When shandite-type Sn2Ni3S2 (R-3m, No. 166) is calculated with PBEsol+SOC, the temperature coefficient of resistivity at 300 K is 0.36 % per K, the specific electrical resistance at 77 K is 7.3 uOhm cm, the 300 K resistivity of a 8 nm line along the most conductive of the three axes is 56 uOhm cm, the electronic mean free path λ at T = 300 K weighted by contribution to the current is 5.8 nm, the Drude momentum relaxation time at 300 K is 12 fs and the electronic heat conductivity λ_e at 300 K by the Wiedemann–Franz–Lorenz law is 17 W m⁻¹ K⁻¹.

When La3SbO7 (Cmcm) is calculated with DFT-r2SCAN, the mean force-constant self-term for La is 195 N/m, the mean force-constant self-term for Sb is 523 N/m and the mean force-constant self-term for O is 161 N/m.

When Au3P11 (Cm, No. 8) is calculated with DFT-r2SCAN, the max. EO coefficient r_ij is 1.51 pm/V, the maximum n³r is 80.4 pm/V and the max. EO figure of merit n³r/ε_r (ε_r parallel to the field) is 5.44 pm/V.

We ran r2SCAN+rVV10 on K2CaMgSb2 (P-4m2) (at 300 K) and found that its cubic-to-harmonic force ratio in percent at classical thermal displacements is 20, its percent of heat-carrying phonon scattering due to four-phonon processes is 11 and its percentage of κ_lat carried by phonon coherences is 3.

We ran DFT-r2SCAN on NiSr2N2 (I4/mmm, No. 139) and found that its single-axis rms displacement u_rms (Sr, 298 K) is 0.083 Å, its single-axis rms displacement u_rms (Ni, 298 K) is 0.082 Å and its single-axis rms displacement u_rms (N, 298 K) is 0.092 Å.

We ran r2SCAN+U on Mn6SrO11 (Cmc21, No. 36) (absolute temperature 600 K) and found that its median MFP of heat-carrying phonons is 9.6 nm, its median group velocity of heat-carrying phonons is 3.4 km/s and its median phonon lifetime (heat-carrying modes) is 2.7 ps.

When FeKSe2 (C2/c, No. 15) is calculated with r2SCAN+rVV10 and HSE06, the static k value is 8.7.

We ran r2SCAN+U on Ni4Ta2O9 (P-3c1) (at 300 K) and found that its cubic-to-harmonic force ratio in percent at classical thermal displacements is 16, its percent of heat-carrying phonon scattering due to four-phonon processes is 5 and its percentage of κ_lat carried by phonon coherences is 5.